We ran PET-MAD-S 1.6 (machine-learned potential) on a (1 0 0) slab of K2S3 (dipotassium trisulfide) (#36) (7.3 Å film) and found that its surface formation energy is 0.28 J m⁻².

When the (001) surface of MoGe (P213) (7.4 Å film) is calculated with PET-OMAD-S (machine-learned potential), the surface formation energy is 1.98 J m⁻².